Simulation summary

Calculations on a neutral S vacancy (site 2 of 4) in TaTi2SnS8 (space group C2/m) (24-atom cell) with r2SCAN yield a density of states N(E) averaged over approximately E_F ± 0.4 eV of 0.540 states/eV per atom. Calculations on Ba2TaAs3 (space group Cmcm) with PBEsol yield a lowest q = 0 optical phonon frequency ν_opt (minus sign if imaginary) of 42.86 1/cm. Calculations on the (10-10) surface of TiNi2Si6 (space group P-3m1) (6.4 Å film) with PBEsol yield a density of states N(E) averaged over approximately E_F ± 0.2 eV of 0.563 states/eV per atom. With rVV10, we obtain for a fluorine substitutional on oxygen (2-fold site) in CuSO3 (space group C2/m) (1/18 substitution) an energy of substitution of -0.54 eV. With HSE06, we obtain for a Ga3AlSeTe5(010) slab (space group Cm) (6.2 Å thick film) a conduction band minimum below the vacuum level of 3.79 eV. With HSE06, we obtain for a cerium substitutional on barium in BaMoO3 (space group R-3m) (1/7 substitution) a density of states N(E) averaged over approximately E_F ± 0.4 eV of 0.384 states/eV per atom. With r2SCAN, we obtain for Hf7TiC8 (space group C2/m) a density of states N(E) averaged over approximately E_F ± 0.4 eV of 0.127 states/eV per atom. With HSE06, we obtain for Mg2Cd4Se3S2Te (space group Cm) a calculated band gap of 1.89 eV. Calculations on a neutral vacancy on the silver sublattice (next to 2 Ag, 5 Ca and 2 Sr) in SrCa3Ag4 (space group Pmm2) (32-atom supercell) with r2SCAN yield a density of states N(E) averaged over approximately E_F ± 0.4 eV of 0.558 states/eV per atom. With BEEF-vdW, we obtain for a sheet of HfTiV2Se8 a density of states N(E) averaged over approximately E_F ± 0.4 eV of 0.483 states/eV per atom, a spin polarization near the Fermi level of 52.00 % and a largest atomic spin magnetic moment of 1.135 Bohr magnetons. Calculations on Ag3Bi3ZrS8 (space group R-3m) with B1WC yield a calculated band gap of 1.50 eV. With r2SCAN+rVV10, we obtain for a ScTi2Zn6(10-10) slab (space group P6/mmm) (19.1 Å thick film) a surface energy of 1.97 J m-2.